DFT results

| Crystal | Case | Functional | Remark | Rh 3d5/2 binding energy (referenced to the Fermi level, calibrated to one measured line) [eV] | Rh 3d5/2 binding energy shift relative to the substrate peak [eV] |
|---|---|---|---|---|---|
| clean Rh(111) | surface Rh atom (bonded to H and 9 Rh, and to Si of the adsorbate; 0.1 Å above the adsorbate-free surface's top heavy atom; one of 6 alike) beside reacted trisilylamine (split into H3NSi3 (on Rh) and 6 × H (on Rh)), θ = 1.01 nm⁻² | PBEsol ΔSCF on r²SCAN+rVV10 geometries | its lab check passed, but had no case like this; other products may be lower | 307.05 | -0.17 |